Computed values

Task: estimate the r2SCAN ΔSCF on r2SCAN+rVV10 geometries result for a surface Co atom (bonded to 9 Co, and to N of the adsorbate; 0.2 Å above the adsorbate-free surface's top heavy atom) beside intact adsorbed BuNH2 on bare Co(0001) surface (surface coverage 1.19 nm⁻²) (remark: its lab check passed, but had no case like this; about the mean of a spin-split line).
Answer: core-level Co 2p3/2 binding-energy shift (relative to the substrate's own line) -0.08 eV, initial-state part of the Co 2p3/2 shift (relative to the substrate's own line) -0.16 eV and final-state (screening) part of the Co 2p3/2 shift (relative to the substrate's own line) 0.08 eV